Simulation summary

Hf2 Mg1 O6 Zn1 [R3] / MACE-MPA-0+D3(BJ) (machine-learned potential) / bulk modulus 165 GPa
Si8 Ta1 Ti2 V1 [C222] / SevenNet-l3i5 (machine-learned potential) / bulk modulus 157 GPa
In3Sb2P [I-4m2] / r²SCAN / bulk modulus 49 GPa
Hf1 N2 W1 [P-6m2] / GGA-PBE / bulk modulus 292 GPa